DFT results

Formula, Space group, Case, Functional, Remark, Result
Pr-Ni compound Pr₃Ni, "Pnma, orthorhombic", -, r2SCAN, 4f moments left out, net magnetic moment 0.05 μB per atom
Sc2MoO6, P321, (10-10) surface, r2SCAN, a learned potential puts a cut that couldn't be used 0.10 J/m² lower, semilocal ionisation energy 8.39 eV; semilocal electron affinity 5.71 eV
In₂HfS₃ (indium hafnium sulfide), "P2₁/m, monoclinic", -, r2SCAN, -, formation energy -1.12 eV per atom
Y₂MnS₄ (yttrium manganese sulfide), "Cmc2₁, orthorhombic", -, HSE06, -, calculated least direct gap 2.18 eV
Ce₃P₂Te, "P3̄m1, trigonal", -, r2SCAN, -, volume 28.6 Å³ per atom
CaScSb (calcium scandium antimonide), "P4/nmm, tetragonal", (001) surface plane, r2SCAN+rVV10, -, surface energy 0.59 J/m²
Zn₄Ta₂O₉ (zinc tantalum oxide), "P3̄c1, trigonal", -, HSE06, -, formation energy -2.17 eV per atom
Ce-Pd-Ga compound CePd₂Ga₃, "P6/mmm, hexagonal", -, r2SCAN, -, density 8.67 g/cm³; states at Fermi level 0.53 per eV per atom
Sr-Au-Ga compound SrAu₁₁Ga, "C2/m, monoclinic", "(110) surface plane, slab: large", "BEEF-vdW, on RPBE's structures", -, adsorption energy of COOH by BEEF-vdW -1.03 eV; adsorption energy of HCOO by BEEF-vdW -1.53 eV; adsorption energy of COOH less that of HCOO by BEEF-vdW 0.504 eV
Th-Ag-Zn compound Th₂AgZn₃, "Pmm2, orthorhombic", "neutral Zn vacancy (V(Zn)), Zn-rich regime", r2SCAN+rVV10, -, formation energy 1.40 eV
Ba₁₂La₈ZrTi₇Nb₈O₆₀, "P3m1, trigonal", -, HSE06, -, calculated band gap with spin-orbit coupling 4.08 eV
Sb2AsS2, C2/m, (20-1) surface, RPBE, -, adsorption energy of H by RPBE 1.01 eV